formula  system  theory  remark  result
a-LaAlO3  reaction Al-O + NH3 → Al-NH2 + H-O of one molecule with one Al-O bond, single typical site, bond length 1.79 Å, target Al coordination: 4 O, leaving O coordination: 2 Al and 1 La, angles to the bond at O: 93°, 126°  r2SCAN on r2SCAN+rVV10 geometries  barely checked against measurements; a learned potential made the glass; other bonds change too; probably about 0.2 eV too low, to judge by coupled cluster on molecules; the search is unsure in glasses with a metal; includes the molecule's move from another atom, where it may react more easily; the attacked bond doesn't fully break  barrier height from the molecule's lowest-energy configuration adjacent to the bond 1.21 eV
clean InAs(111)B(2×2) slab  reaction H2O(g) → OH* + H* (dissociative adsorption) at two atoms of one trimer (bare As and bare As), 1.92 nm² surface cell  r2SCAN+rVV10  this method missed its lab check on barriers  E_a (relative to the adsorbed state) 1.47 eV; ΔE_TS with reactants at infinite separation as reference 1.16 eV; activation energy of the reverse reaction 0.76 eV; energetic span δE, max(E_j − E_i) with state j after state i 1.47 eV
GaN(0001), with OH on three in four of the top Ga atoms and H2O on the rest  etch step *Ga + *OH + HF(g) + NH3(g) → *Ga-F + H2O(g) + NH3(g) (HF turning OH into H2O, with NH3 as the proton's relay), 1.05 nm² cell  rev-vdW-DF2//r2SCAN+rVV10  not checked against measurements; a barrierless path may exist; a higher saddle may lie on the way; the polar slab has an unscreened field; the saddle covers only a later part of the step; the saddle may be that of another motion; the surface is metastable, as it has a lower form  energy barrier referenced to an intermediate 0.41 eV; saddle-point energy relative to the separated reactants -1.04 eV; effective activation energy E_a,eff (largest uphill climb from any state to a later one, desorption included) 1.18 eV
a-InGaZnO4  reaction Zn-O + NH3 → Zn-NH2 + H-O of one molecule with one Zn-O bond, at the bond giving the lowest saddle point located  rev-vdW-DF2 on r2SCAN+rVV10 geometries  barely checked against measurements; a learned potential made the glass; probably about 0.2 eV too low, to judge by coupled cluster on molecules; the search is unsure in glasses with a metal; the molecule may have easier ways to react; the attacked bond doesn't fully break; a higher saddle may lie on the way; includes the molecule's move from another atom, where it may react more easily  barrier height from the molecule's lowest-energy configuration adjacent to the bond 0.77 eV
chlorine-passivated germanium (001) surface with 2×1 periodicity  reaction H(g) + Cl* → HCl(g) (abstraction by a radical) at a surface Sn atom next to Ge, 2.56 nm² surface cell  RPBE//r2SCAN+rVV10  r2SCAN+rVV10 missed its lab check on barriers  E_a (relative to the adsorbed state) 0.03 eV; ΔE_TS with reactants at infinite separation as reference 0.10 eV; E_a,rev (largest minimum-to-saddle rise) 1.53 eV; maximum uphill energy along the full pathway through desorption, from any state to any later one 0.10 eV
4H-SiC(000-1) slab whose top-layer C atoms are each capped with a single H  etch step H(g) → H (on the site's own C), with the surface's Si-C (the named bond) parted, which frees CH4 (the first reaction of H• near the C-Si back bond of (*Si)CH3; once the site has reacted with 2 H2), 0.98 nm² surface cell  r2SCAN+rVV10  this method missed its lab check on barriers; another bond may react more easily; on the hexagonally stacked one of this polytype's two terraces; semilocal DFT tends to lower or remove radicals' barriers  forward barrier from the adsorbed state 0.25 eV; saddle-point energy relative to the separated-reactant asymptote 0.16 eV; reverse barrier height 2.93 eV; overall barrier height (largest energy of any state relative to any preceding state) 0.25 eV
Ge(111), with one H on each top Ge atom  etch step (*Ge)GeCl3 + HCl(g) → *GeH + GeCl4(g) (HCl breaking the last Ge-Ge back bond), 1.25 nm² cell  r2SCAN+rVV10  this method missed its lab check on barriers  forward barrier from the adsorbed state 2.22 eV; saddle-point energy relative to the separated-reactant asymptote 1.98 eV; E(TS) − E(adsorbed products) 1.78 eV; largest forward energy span between any two states of the reaction profile, including desorption 2.22 eV
α-cristobalite SiO2(101) with 4.9 single silanols per nm²  reaction O-H* + BCl3 + pyridine → O-BCl2* + pyridine·HCl (first ligand exchange), 1.63 nm² cell  rev-vdW-DF2//r2SCAN+rVV10  r2SCAN+rVV10 missed its lab check on barriers; a higher saddle may lie on the way; the saddle covers only a later part of the step  E_act, referenced to the start of the path 0.13 eV; saddle-point energy relative to the reactant asymptote -2.42 eV; maximum rise in energy from any state to a later one on the full reaction and desorption profile 1.47 eV